{"compound": "RbKPdBr3Cl", "space_group": "Pm", "method": "DFT (r2SCAN)", "mean electron effective mass [m_e]": 0.92}
{"compound": "NiAs-type MgS", "method": "DFT (LDA)", "calculated band gap [eV]": 3.3}
{"compound": "Rb3ReO4", "space_group": "I-42m", "system": "cell parameters taken from Cs3ReO4", "method": "DFT-PBEsol", "remark": "doubtful: two programs disagree under PBEsol", "birefringence (extraordinary less ordinary index)": -0.043}
{"compound": "Pd2PtSn", "space_group": "P4/mmm", "system": "-1.5% biaxial strain in the (001) plane", "method": "rVV10", "remark": "doubtful: the average over energy may be far from the value at the Fermi level itself, and can even change the other way", "density of states within about 0.2 eV of the Fermi level [states/eV per atom]": 0.301}
{"compound": "CdHgSSe", "space_group": "P3m1", "method": "HISS", "mean electron effective mass [m_e]": 0.10}
{"compound": "ordered Sn0.25Si0.75", "space_group": "P3m1", "system": "uniaxially strained by -2% along [0001]", "method": "DFT (r2SCAN)", "lattice constant a [Å]": 4.037, "lattice constant c [Å]": 6.555, "density [g/cm³]": 3.643, "mean distance to the nearest neighbour [Å]": 2.406, "shortest distance from Si to its first shell of neighbours [Å]": 2.337, "longest distance from Si to its first shell of neighbours [Å]": 2.572}
{"compound": "Ba2N2F", "space_group": "C2/c", "method": "vdW-DF3-opt2", "calculated band gap [eV]": 0.0}
{"compound": "CaPb2Br6", "space_group": "R-3m", "method": "optB88-vdW", "elastic constant C13 [GPa]": 13.80, "elastic constant C33 [GPa]": 21.43, "elastic constant C44 [GPa]": 9.24, "Poisson's ratio (Hill average)": 0.303}